r2SCAN+rVV10//rev-vdW-DF2 predicts that the reaction N2H4* → 2 NH2* on Ir(111) precovered with 1.9 hfac per nm² (1.61 nm² cell, hfac: hexafluoroacetylacetonate) (remark: the same calculation in rev-vdW-DF2 missed its lab check on clean surfaces' barriers; the layer rearranges into a higher form than its reference, and a lower one may exist; the barrier may be too low, as DFT didn't follow the whole path) has a reverse activation barrier from the separately adsorbed products of 1.60 eV.

RPBE//rev-vdW-DF2 predicts that the surface reaction Si2H6* → SiH3SiH2* + H* on silicon-terminated Mo3Si(110) precovered with 3.7 N(CH3)2/nm² (1.35 nm² cell) (remark: the layer rearranges into a higher form than its reference, and a lower one may exist; an adsorbate has partly split; the saddle has no imaginary mode on a rigid slab; the search may have missed a lower arrangement of the layer) has a reverse activation barrier from the separately adsorbed products of 0.42 eV.